Calculations on a substrate-free layer, 3.08 nm thick, parallel to the (100) plane of cubic silver (Ag) (Fm-3m, no. 225) (15-layer slab at 300 K, current in the [011] direction, from site projections within atomic spheres) with DFT (r2SCAN) yield a share of the ballistic conductance carried by surface states (over 75% of their weight within 5 Å of the surface) of 0.0 %.
Calculations on a free-standing 3.99 nm thick (111) film of CoSi2 (Fm-3m) (39 atomic layers, both faces Si-terminated and cut 0.77 Å above the next Co layer, 300 K, current along [10-1], by projection on atomic spheres) with DFT (r2SCAN) yield a share of the ballistic conductance carried by surface states (over 75% of their weight within 5 Å of the surface) of 4 %.
With DFT (r2SCAN), we obtain for a substrate-free layer, 3.05 nm thick, parallel to the (110) plane of cubic nickel disilicide (NiSi2) (Fm-3m, no. 225) (16-layer slab at 300 K, current in the [1-10] direction, from site projections within atomic spheres) a share of the ballistic conductance carried by surface states (over 75% of their weight within 5 Å of the surface) of 7 %.
With DFT-PBEsol, we obtain for a free-standing 3.02 nm thick (111) film of CoAl (Pm-3m) (37 atomic layers, both faces Al-terminated, 300 K, current along [10-1], by projection on atomic spheres) a share of the ballistic conductance carried by surface states (over 75% of their weight within 5 Å of the surface) of 11 %.